1. GdPdCd (P-62m): DFT-r2SCAN Gd 5d electron count per atom (filled states) 2.2, occupied Gd 5d band center relative to the Fermi level -2.19 eV, Gd 4f electron count per atom (filled states) 7.0, occupied Gd 4f band center relative to the Fermi level -5.70 eV, Pd 4d electron count per atom (filled states) 9.4, occupied Pd 4d band center relative to the Fermi level -3.25 eV
2. Ir<sub>3</sub>Si (I4/mcm): DFT-r2SCAN Re ε<sub>r</sub> at 633 nm wavelength 18, imaginary part of the dielectric function at 633 nm 35
3. LiCaN (Pnma): DFT-r2SCAN electronic band gap at the r2SCAN level without SOC 1.91 eV
4. KZnCrCl<sub>6</sub> (P-31c): r2SCAN+U+rVV10 energy above hull (E<sub>hull</sub>) 20 meV per atom, volumetric mass density 2.67 g/cc
5. Hg2VO3(PO4) (Cm): r2SCAN shifted to the HSE06 gap RI at 589 nm (vibration direction 27° from a) 2.02, index of refraction for b-polarized light (589 nm) 2.15, index of refraction at 589 nm for light polarized 40° from the c-axis 2.16
6. AlTaW<sub>2</sub>O<sub>8</sub> (P2/c): r2SCAN+U theoretical band-gap energy 1.78 eV
7. CaCo<sub>2</sub>(PO<sub>4</sub>)<sub>2</sub> (C2/c): r2SCAN+U P–O nearest-neighbor distance 1.52 Å, Co–O nearest-neighbor distance 1.96 Å, Ca–O nearest-neighbor distance 2.29 Å
8. Y<sub>2</sub>CoCrO<sub>6</sub> (P2<sub>1</sub>/c): r2SCAN+U electron DOS mass m<sub>de</sub> 3.9 m0, CB effective density of states at 300 K 1.9e+20 cm^-3, energy offset of the next same-spin conduction band 0.00 eV, E<sub>CBM</sub>(opposite spin) − E<sub>CBM</sub> 0.14 eV, hole effective mass m<sub>p</sub>* 3.8 m0, valence-band density-of-states effective mass 4.8 m0
9. In<sub>2</sub>Si<sub>2</sub>O<sub>7</sub> (Fd-3m): GW (G0W0 from r2SCAN) theoretical band-gap energy 4.35 eV
10. ReIr (P-6m2): DFT-r2SCAN ε<sub>2</sub>^inter(3 eV) 30, ε<sub>2</sub>^inter(5 eV) 15
11. Sr<sub>3</sub>Ag<sub>2</sub>Al<sub>9</sub> (Immm): DFT-r2SCAN Ag–Al nearest-neighbor distance 2.70 Å, nearest-neighbour Al–Al distance 2.70 Å, Sr–Al nearest-neighbor distance 3.25 Å
12. DyPaPo₄ (Imm2, #44): r2SCAN+rVV10 Dy–Po nearest-neighbor distance 3.13 Å, Pa–Po nearest-neighbor distance 3.16 Å, nearest-neighbour Po–Po distance 3.19 Å
13. KGaSe<sub>3</sub> (P1): r2SCAN+rVV10 hole effective mass at 16° from the b axis 1.2 m0, hole mass 27° off [10−1] 2.3 m0, effective hole mass along a direction tilted 13° from the normal to the a–b plane 5.7 m0
14. Ag<sub>7</sub>Al<sub>3</sub> (C2/m): DFT-r2SCAN ε<sub>2</sub>^inter(0.5 eV) 60, ε<sub>2</sub>^inter(0.75 eV) 29, ε<sub>2</sub>^inter(1 eV) 16, ε<sub>2</sub>^inter(1.25 eV) 12, ε<sub>2</sub>^inter(1.5 eV) 12, ε<sub>2</sub>^inter(2 eV) 13
15. ZrTa<sub>2</sub>N (P4/nmm): DFT-r2SCAN ε<sub>2</sub>^inter(0.5 eV) 56, ε<sub>2</sub>^inter(0.75 eV) 49, ε<sub>2</sub>^inter(1 eV) 38, ε<sub>2</sub>^inter(1.25 eV) 37, ε<sub>2</sub>^inter(1.5 eV) 37, ε<sub>2</sub>^inter(2 eV) 14
16. Cs2RbUCl6 (Pmmn): r2SCAN+U width of the fully spin-polarized energy window below the VBM 3.43 eV, energy separation between the spin-up and spin-down conduction band minima 0.04 eV
17. SrRu2C2 (Fddd): DFT-r2SCAN ΔH<sub>f</sub> -0.07 eV atom⁻¹
18. Ta<sub>6</sub>CN<sub>2</sub> (P-31m): DFT-r2SCAN elastic tensor component C<sub>11</sub> 468 GPa, elastic tensor component C<sub>12</sub> 205 GPa, elastic tensor component C<sub>13</sub> 206 GPa, elastic tensor component C<sub>33</sub> 492 GPa, elastic tensor component C<sub>44</sub> 163 GPa, elastic tensor component C<sub>15</sub> -44.0 GPa
19. Sr4IrIn (C2/c), 193Ir Mössbauer spectrum: DFT-r2SCAN δ(Ir) relative to metallic Ir 1.65 mm/s
20. Ca<sub>2</sub>Pt<sub>9</sub>Ga<sub>6</sub> (P6/mmm): DFT-r2SCAN Pt 5d electron count per atom (filled states) 9.0, occupied Pt 5d band center relative to the Fermi level -3.45 eV, Ga 4s electron count per atom (filled states) 1.2, occupied Ga 4s band center relative to the Fermi level -7.25 eV, Ga 4p electron count per atom (filled states) 2.3, occupied Ga 4p band center relative to the Fermi level -3.93 eV
21. C16H18Se2 (P-1): r2SCAN+rVV10 C 2p electron count per atom (filled states) 3.1, H 1s electron count per atom (filled states) 0.7, centroid of the occupied H 1s PDOS (E<sub>VBM</sub> = 0) -5.51 eV, Se 4p electron count per atom (filled states) 4.1, centroid of the occupied Se 4p PDOS (E<sub>VBM</sub> = 0) -2.13 eV
22. Y2IrGa2 (C2/m): DFT-r2SCAN elastic tensor component C<sub>44</sub> 60.8 GPa, elastic tensor component C<sub>55</sub> 50.7 GPa, elastic tensor component C<sub>66</sub> 51.8 GPa, elastic tensor component C<sub>15</sub> -5.0 GPa, elastic tensor component C<sub>25</sub> 7.6 GPa, elastic tensor component C<sub>35</sub> -5.1 GPa
23. MgHfPd2Sb2 (I-42d): DFT-r2SCAN theoretical direct band gap 0.38 eV, theoretical band-gap energy (incl. SOC) 0.34 eV
24. NaEuCl<sub>4</sub> (P2/c): r2SCAN+rVV10 energy above hull (E<sub>hull</sub>) 77 meV per atom, energy of cohesion 3.72 eV atom⁻¹, volumetric mass density 3.23 g/cc
25. Sc<sub>3</sub>IrGe<sub>3</sub> (Pnma), 193Ir Mössbauer spectrum: DFT-r2SCAN δ(Ir) relative to metallic Ir -0.16 mm/s
26. KSnSb (P6<sub>3</sub>mc): r2SCAN+rVV10 theoretical logarithmic volume derivative of the minimum direct bandgap -2.45 eV, modulus of hydrostatic compression 25.2 GPa
27. Na2Mn3O7 (P-1): DFT-HSE06 maximum magnitude of the atomic-sphere moment μ(Mn) 2.61 μ_B
28. Ca<sub>3</sub>NTe (Pm-3m): DFT-r2SCAN L* (CIELAB colour) 38, color coordinate a* 2, b* value -23, C*<sub>ab</sub> 23
29. SrRhBi<sub>2</sub> (Immm): r2SCAN+rVV10 mean atoms-in-molecules (AIM) charge on Sr 1.38 e, mean atoms-in-molecules (AIM) charge on Rh -0.81 e, mean atoms-in-molecules (AIM) charge on Bi -0.28 e
30. Co2Ni (Cmcm): DFT-r2SCAN B<sub>0</sub> 227 GPa
31. Tl<sub>2</sub>TeBr<sub>6</sub> (P4/mnc): r2SCAN+rVV10 Tl-site V<sub>zz</sub> 7.75 ×10²¹ V/m², Tl quadrupolar asymmetry parameter η<sub>Q</sub> 0.45, Te-site V<sub>zz</sub> 2.02 ×10²¹ V/m², Te quadrupolar asymmetry parameter η<sub>Q</sub> 0.00
32. C<sub>22</sub>H<sub>24</sub>N<sub>4</sub>O<sub>8</sub> (P-1): r2SCAN+rVV10 mean atoms-in-molecules (AIM) charge on C 0.50 e, mean atoms-in-molecules (AIM) charge on H 0.15 e, mean atoms-in-molecules (AIM) charge on O -1.24 e, mean atoms-in-molecules (AIM) charge on N -1.21 e